{"formula": "the gas-phase dissociation Ir(iPr-amd)(C2H4) → Ir(C2H4) + iPr-amd", "case": "iPr-amd: N,N'-diisopropylacetamidinato", "xc": "B2GP-PLYP-D3(BJ)//ωB97X-D3(BJ)", "remark": "not checked against measurements", "bond dissociation energy at 0 K [eV]": 3.97}
{"formula": "gas-phase dissociation InCpCl2 → InCl2 + Cp", "xc": "CCSD(T)//ωB97X-D3(BJ)", "remark": "not checked against measurements", "bond dissociation energy at 0 K [eV]": 2.28}
{"formula": "gas-phase dissociation SbCl2(NHtBu) → SbCl(NHtBu) + Cl", "xc": "CCSD(T)//ωB97X-D3(BJ)", "remark": "not checked against measurements", "bond dissociation energy at 0 K [eV]": 3.49}
{"formula": "gas-phase dissociation Si(OMe)3(dmae) → Si(OMe)3 + dmae", "case": "dmae: 2-dimethylaminoethoxo", "xc": "B2GP-PLYP-D3(BJ)//ωB97X-D3(BJ)", "remark": "not checked against measurements", "bond dissociation energy at 0 K [eV]": 5.40}
{"formula": "gas-phase dissociation PdMe2(PMe3) → PdMe2 + PMe3", "xc": "r2SCAN-D4//ωB97X-D3(BJ)", "remark": "not checked against measurements", "bond dissociation energy at 0 K [eV]": 1.40}
{"formula": "gas-phase dissociation VEt3(OH) → VEt3 + OH", "xc": "PBE0-D3(BJ)//ωB97X-D3(BJ)", "remark": "not checked against measurements", "bond dissociation energy at 0 K [eV]": 4.24}
{"formula": "the gas-phase dissociation Zr(NMe2)(OH)3 → Zr(NMe2)(OH)2 + OH", "xc": "CCSD(T)//ωB97X-D3(BJ)", "remark": "not checked against measurements", "bond dissociation energy at 0 K [eV]": 5.36}
{"formula": "gas-phase dissociation AlBr3(thf) → AlBr2(thf) + Br", "case": "thf: tetrahydrofuran", "xc": "CCSD(T)//ωB97X-D3(BJ)", "remark": "not checked against measurements", "bond dissociation energy at 0 K [eV]": 4.58}
{"formula": "gas-phase dissociation Pt(C2Me2)(CO)2 → Pt(C2Me2)(CO) + CO", "case": "C2Me2: 2-butyne", "xc": "ωB97M-V//ωB97X-D3(BJ)", "remark": "not checked against measurements", "bond dissociation energy at 0 K [eV]": 1.30}
{"formula": "the gas-phase dissociation Fe(CO)3(PF3) → Fe(CO)2(PF3) + CO", "xc": "B2GP-PLYP-D3(BJ)//ωB97X-D3(BJ)", "remark": "not checked against measurements; the double hybrid and the other functionals disagree; a ground state's spin is unsure; spin-contaminated", "bond dissociation energy at 0 K [eV]": 2.65}
{"formula": "gas-phase dissociation AsMe2(NEt2) → AsMe(NEt2) + CH3", "xc": "ωB97M-V//ωB97X-D3(BJ)", "remark": "not checked against measurements", "bond dissociation energy at 0 K [eV]": 2.59}